{"compound": "strontium indium aluminum silicide (Sr3InAlSi2)", "space_group": "Imm2", "system": "(010) surface, 7.2 Å thin film", "method": "HSE12s", "work function [eV]": 3.2}
{"compound": "yttrium molybdenum oxide (Y6MoO12)", "space_group": "R-3", "system": "hafnium replacing yttrium (Hf_Y), 1-in-12 replacement", "method": "B1WC", "remark": "doubtful", "calculated maximum bandgap in the neighbourhood of the Fermi energy [eV]": 2.017}
{"compound": "Cl4 Cs2 F2 Se1", "space_group": "I4/mmm", "system": "aluminum replacing selenium (Al_Se), 1-in-4 replacement", "method": "DFT-r2SCAN", "remark": "doubtful: the moment doesn't fit the electron count, so bands are partly filled on this k-mesh", "calculated maximum bandgap in the neighbourhood of the Fermi energy [eV]": 2.724, "calculated HOMO-LUMO gap [eV]": 0.000}
{"compound": "intermetallic Pd4AgAu2", "space_group": "C2/c", "method": "PET-OMAD-S (machine-learned potential)", "shear sound speed (polycrystalline) [km/s]": 1.779, "Debye temperature derived from elastic moduli [K]": 239.9}
{"compound": "Pb6 S4 Se1 Te1", "space_group": "Cm", "system": "neutral lead vacancy (V_Pb) (next to 5 S), periodic cell with 36 atoms", "method": "DFT-HSE06", "calculated maximum bandgap in the neighbourhood of the Fermi energy [eV]": 1.215, "calculated HOMO-LUMO gap [eV]": 0.000}
{"compound": "intermetallic RuPt2CuAl2", "space_group": "P-4m2", "system": "neutral copper antisite on the platinum site (Cu_Pt), 24-atom supercell, referenced to the pure elements", "method": "DFT-HSE06", "remark": "doubtful: it includes the strain energy of another functional's geometry", "defect formation energy [eV]": 1.7}
{"compound": "strontium titanium cobalt oxide (Sr4TiCoO8)", "space_group": "Cmmm", "system": "neutral strontium vacancy (V_Sr) (site 2 of 2), periodic cell with 28 atoms", "method": "DFT-HSE06", "remark": "doubtful", "calculated maximum bandgap in the neighbourhood of the Fermi energy [eV]": 1.614}
{"compound": "GaAl3P3As", "space_group": "P3m1", "system": "(11-20) surface, 9.7 Å film", "method": "HISS", "calculated band-gap energy [eV]": 2.7}
{"compound": "intermetallic Nb2Al", "space_group": "I4/mcm", "system": "neutral niobium vacancy (V_Nb), periodic cell with 24 atoms", "method": "WC", "DOS near E_F (about ±0.4 eV) [states/eV per atom]": 0.784}
{"compound": "BaBi4O6Cl2", "space_group": "I4/mmm", "system": "Br substituting for Cl, 1 in 4", "method": "HSE06+D3(BJ)", "DOS near E_F (about ±0.4 eV) [states/eV per atom]": 0.058}
{"compound": "intermetallic FePd3Cu", "space_group": "C2/m", "method": "PBEsol+DMFT", "calculated band-gap energy [eV]": 0.0}
{"compound": "As2 Ge2 Te5", "space_group": "P-3m1", "method": "r2SCAN+rVV10", "a [angstrom]": 4.116, "c lattice constant [angstrom]": 16.84, "experiment": "a = 4.084, c = 17.01 Å (trigonal)"}